First-principles data

## aqueous cleavage of the Si-N bond of Si(OPO(OH)2)(OH)2-NHSiH3 (a cluster model of nitride in phosphoric acid) by H2F3⁻, 3 further explicit waters, etchant at 1 mol/L, associative path
ωB97M-V/C-PCM//B3LYP-D4 results
remark: this method missed its lab check
complexation free energy at 25 °C (reactant complex minus separated reactants): -4.9 kJ/mol
free energy of TS1 (Si–F formation with H transfer) relative to the isolated reactants at 25 °C: 12.6 kJ/mol
Gibbs free energy of the intermediate (adduct) relative to the separated reactants at 25 °C: -39.6 kJ/mol
Gibbs energy of the Si–N cleavage transition state (TS2) at 25 °C measured from the reactants at infinite separation: -33.8 kJ/mol
G(product complex) − G(separated reactants) at 25 °C: -80.1 kJ/mol

## Cd–Te bond cleavage in Cd(OH)(H$_2$O)$_2$-TeH (a cluster model of CdTe) by HBr in aqueous solution, 3 further explicit waters, etchant at 1 mol/L, its parts already together, a path on which the metal first binds the new group
ωB97M-V/SMD//B3LYP-D4 results
remark: this method missed its lab check; a structure keeps a stray imaginary mode; includes the metal's uptake of water; the metal may hold too few waters
complexation free energy at 25 °C (reactant complex minus separated reactants): -74.6 kJ/mol
first transition-state free energy referenced to the reactants at infinite separation (cadmium–bromine bond formation, 25 °C): -61.6 kJ/mol
intermediate free energy referenced to the free reactants (bond not yet broken, entering group other than water bonded to the metal, 25 °C): -91.4 kJ/mol
free energy of the second transition state with respect to the isolated reactants, Cd–O bond making and Cd–Te bond breaking, 25 °C: -42.6 kJ/mol
G(product complex) − G(separated reactants) at 25 °C: -51.2 kJ/mol

## Si–Ge oxidation by H$_2$O$_2$(aq) in SiGe modeled as the SiH$_2$(GeH$_3$)-GeH$_3$ cluster, 6 further explicit waters, etchant at 1 mol/L, multistep oxidation
ωB97M-V/C-PCM//B3LYP-D4 results
remark: this method missed its lab check
complexation free energy at 25 °C (reactant complex minus separated reactants): 37.9 kJ/mol
Gibbs free energy of the intermediate (adduct) relative to the separated reactants at 25 °C: 92.5 kJ/mol
relative Gibbs energy of transition state 2 (separated reactants = 0), Ge–O formation with Si–Ge and O–O cleavage and 3 H transfers, 25 °C: 130.1 kJ/mol

## Ga–As bond cleavage in Ga(OH)$_2$(H$_2$O)-AsH$_2$ (a cluster model of GaAs) by HF in aqueous solution, 1 further explicit water, etchant at 1 mol/L, a path on which the metal first binds the new group
DLPNO-CCSD(T)/CBS//B3LYP-D4 plus ωB97M-V/SMD solvation results
remark: this method missed its lab check; includes the metal's uptake of water; the metal may hold too few waters
complexation free energy at 25 °C (reactant complex minus separated reactants): 7.0 kJ/mol
ΔG$_{TS1}$ vs. isolated reactants (Ga–F bond making plus 2 H transfers, T = 25 °C): 43.9 kJ/mol
ΔG of the first intermediate (bond unbroken, new non-aqua ligand on the metal) vs. separated reactants at 25 °C: -16.8 kJ/mol
ΔG(separated reactants → TS2) at 25 °C with 3 H transfers in TS2: 65.3 kJ/mol
Gibbs energy of the 2nd intermediate with respect to the infinitely separated reactants at 25 °C (bond retained, new group other than water coordinated to the metal): 16.6 kJ/mol
G(product complex) − G(separated reactants) at 25 °C: 0.0 kJ/mol

## aqueous cleavage of the Si-O bond of Si(OH)3-OB(OH)3⁻ (a cluster model of borosilicate glass) by F⁻ with NH4⁺, 3 further explicit waters, etchant at 1 mol/L, its parts already together, associative path
r2SCAN-D4/SMD//B3LYP-D4 results
remark: this method missed its lab check
complexation free energy at 25 °C (reactant complex minus separated reactants): -6.8 kJ/mol
first transition-state free energy referenced to the reactants at infinite separation (silicon–fluorine bond formation, 25 °C): 38.7 kJ/mol
ΔG(INT1, adduct) at 25 °C relative to separated reactants: 30.0 kJ/mol
G$_{rel}$ of intermediate 2 (adduct, 25 °C, reference: reactants at infinite separation): 32.1 kJ/mol
G(TS3, Si-O breaking) − ΣG(isolated reactants) at 25 °C: 39.7 kJ/mol
G(product complex) − G(separated reactants) at 25 °C: 18.4 kJ/mol

## In–O bond cleavage in InF$_2$(H$_2$O)-OIn(OH)$_2$(H$_2$O) (a cluster model of In$_2$O$_3$) by HF in aqueous solution, 3 further explicit waters, etchant at 1 mol/L, a path on which the metal first binds the new group
r2SCAN-D4/SMD//B3LYP-D4 results
remark: this method missed its lab check; includes the metal's uptake of water; the metal may hold too few waters; forms with a further bridge, which can be much lower, were left out
complexation free energy at 25 °C (reactant complex minus separated reactants): -96.6 kJ/mol
G(product complex) − G(separated reactants) at 25 °C: -80.5 kJ/mol

## aqueous oxidation of the Si-Sb bond of SiF3-SbH2 (a cluster model of antimony-doped silicon) by HO2⁻, 3 further explicit waters, etchant at 1 mol/L, multistep oxidation
ωB97M-V/SMD//B3LYP-D4 results
remark: this method missed its lab check
complexation free energy at 25 °C (reactant complex minus separated reactants): 18.9 kJ/mol
Gibbs free energy of the intermediate (adduct) relative to the separated reactants at 25 °C: -50.9 kJ/mol
Gibbs energy at 25 °C of the 2nd TS (forming bond Sb–O, breaking bonds Si–Sb and O–O, one hydrogen transfer) minus that of the separated reactants: -26.0 kJ/mol
G(product complex) − G(separated reactants) at 25 °C: -486.3 kJ/mol

## H$_3$PO$_4$-mediated hydrolytic cleavage of the Si–H bond of Si(OH)$_3$-H in water, 3 further explicit waters, etchant at 1 mol/L, associative path
PBE0-D3(BJ)/SMD//B3LYP-D4 results
remark: this method missed its lab check
complexation free energy at 25 °C (reactant complex minus separated reactants): 12.2 kJ/mol
Gibbs free energy of the intermediate (adduct) relative to the separated reactants at 25 °C: 60.8 kJ/mol
Gibbs free energy of TS2 (Si–H cleavage and 4 H transfers) relative to the separated reactants at 25 °C: 93.0 kJ/mol
G(product complex) − G(separated reactants) at 25 °C: -50.3 kJ/mol

## the aqueous cleavage of the Si-N bond of Si(NH2)3-NH2 (a cluster model of silicon nitride) by OH⁻, no further explicit waters, etchant at 1 mol/L, associative path
r2SCAN-D4/SMD//B3LYP-D4 results
remark: this method missed its lab check; with so few waters the separated reactants lie too high, so the etchant seems too reactive
complexation free energy at 25 °C (reactant complex minus separated reactants): 13.2 kJ/mol
first transition-state free energy referenced to the reactants at infinite separation (silicon–oxygen bond formation, 25 °C): 53.2 kJ/mol
Gibbs free energy of the intermediate (adduct) relative to the separated reactants at 25 °C: 23.8 kJ/mol
ΔG$_{TS2}$ (Si-N breaking + H transfer, T = 25 °C, relative to the free reactants): 72.3 kJ/mol
G(product complex) − G(separated reactants) at 25 °C: -52.0 kJ/mol

## the aqueous cleavage of the Si-H bond of Si(SiH3)2F-H (a cluster model of silicon) by acid hydrolysis with H3O⁺, 3 further explicit waters, etchant at 1 mol/L, associative path
ωB97M-V/SMD//B3LYP-D4 results
remark: this method missed its lab check; probably too high, as the hydronium must stay beside the bond
complexation free energy at 25 °C (reactant complex minus separated reactants): 35.3 kJ/mol
Gibbs free energy of the intermediate (adduct) relative to the separated reactants at 25 °C: 60.3 kJ/mol
Gibbs free energy of TS2 (Si–H cleavage and 2 H transfers) relative to the separated reactants at 25 °C: 109.1 kJ/mol
G(product complex) − G(separated reactants) at 25 °C: -34.1 kJ/mol

## HF$_2$⁻ + NH$_4$⁺ cleavage of the Si-O bond, borosilicate glass cluster model Si(OH)$_3$-OB(OH)$_2$, in water, 3 further explicit waters, etchant at 1 mol/L, its parts already together, associative path
r2SCAN-D4/SMD//B3LYP-D4 results
remark: this method missed its lab check
complexation free energy at 25 °C (reactant complex minus separated reactants): -2.5 kJ/mol
first transition-state free energy referenced to the reactants at infinite separation (silicon–fluorine bond formation, 25 °C): 35.4 kJ/mol
ΔG(INT1, adduct) at 25 °C relative to separated reactants: 13.6 kJ/mol
ΔG(separated reactants → TS2) at 25 °C with 2 H transfers in TS2: 24.2 kJ/mol
G$_{rel}$ of intermediate 2 (adduct, 25 °C, reference: reactants at infinite separation): 20.8 kJ/mol
G(TS3, Si-O breaking) − ΣG(isolated reactants) at 25 °C: 25.0 kJ/mol

## aqueous cleavage of the Si-O bond of Si(CH3)(OH)2-OSiH3 (a cluster model of a low-k organosilicate) by acetic acid, 3 further explicit waters, etchant at 1 mol/L, associative path
r2SCAN-D4/SMD//B3LYP-D4 results
remark: this method missed its lab check
complexation free energy at 25 °C (reactant complex minus separated reactants): 9.4 kJ/mol
free energy of TS1 (Si–O formation with H transfer) relative to the isolated reactants at 25 °C: 72.3 kJ/mol
Gibbs free energy of the intermediate (adduct) relative to the separated reactants at 25 °C: 76.7 kJ/mol
Gibbs energy of the Si–O cleavage transition state (TS2) at 25 °C measured from the reactants at infinite separation: 82.3 kJ/mol
G(product complex) − G(separated reactants) at 25 °C: 42.9 kJ/mol

## NH$_4$⁺-assisted Ge–O cleavage by aqueous HF$_2$⁻ in the Ge(OH)$_3$-OGe(OH)$_3$ model of GeO$_2$, 3 further explicit waters, etchant at 1 mol/L, its parts already together, associative path
ωB97M-V/C-PCM//B3LYP-D4 results
remark: this method missed its lab check
complexation free energy at 25 °C (reactant complex minus separated reactants): 6.6 kJ/mol

## aqueous oxidation of the Si-Si bond of Si(OH)3-SiH2CH3 (a cluster model of carbon-doped silicon) by H2O2, 3 further explicit waters, etchant at 1 mol/L, multistep oxidation
ωB97M-V/SMD//B3LYP-D4 results
remark: this method missed its lab check
complexation free energy at 25 °C (reactant complex minus separated reactants): 21.7 kJ/mol
ΔG$_{TS1}$ vs. isolated reactants (Si–O bond making plus 3 H transfers, T = 25 °C): 88.2 kJ/mol
Gibbs free energy of the intermediate (adduct) relative to the separated reactants at 25 °C: 56.7 kJ/mol
Gibbs free energy of TS2 (Si–O formation, Si–Si and O–O cleavage, H transfer) relative to the separated reactants at 25 °C: 104.8 kJ/mol
G(product complex) − G(separated reactants) at 25 °C: -549.8 kJ/mol

## silicon–silicon bond cleavage of SiH$_3$–SiH$_3$ by F⁻ in water, modelling silicon, 6 further explicit waters, etchant at 1 mol/L, associative path
ωB97M-V/SMD//B3LYP-D4 results
remark: this method missed its lab check
complexation free energy at 25 °C (reactant complex minus separated reactants): 19.8 kJ/mol
first transition-state free energy referenced to the reactants at infinite separation (silicon–fluorine bond formation, 25 °C): 57.9 kJ/mol
ΔG(INT1, adduct) at 25 °C relative to separated reactants: 50.7 kJ/mol
ΔG(separated reactants → Int2) at 25 °C, with the bond cleaved and a new substituent on the central atom: 78.1 kJ/mol
Gibbs energy at 25 °C of the third reaction intermediate (bond broken, new group bonded to the center) minus that of the separated reactants: 76.1 kJ/mol
G(product complex) − G(separated reactants) at 25 °C: -49.3 kJ/mol

## aqueous oxidation of the Si-Si bond of SiH(OSiH3)2-SiH3 (a cluster model of silicon's native oxide) by H2O2 with F⁻, 3 further explicit waters, etchant at 1 mol/L, its parts already together, multistep oxidation
LC-ωPBE-D3(BJ)/SMD//B3LYP-D4 results
remark: this method missed its lab check
complexation free energy at 25 °C (reactant complex minus separated reactants): 32.1 kJ/mol
free energy of TS1 (Si–O formation with H transfer) relative to the isolated reactants at 25 °C: 48.2 kJ/mol
Gibbs free energy of the intermediate (adduct) relative to the separated reactants at 25 °C: 40.9 kJ/mol
Gibbs free energy of TS2 (Si–O bond formation, Si–Si and O–O bond cleavage) relative to the separated reactants at 25 °C: 98.5 kJ/mol
G(product complex) − G(separated reactants) at 25 °C: -502.6 kJ/mol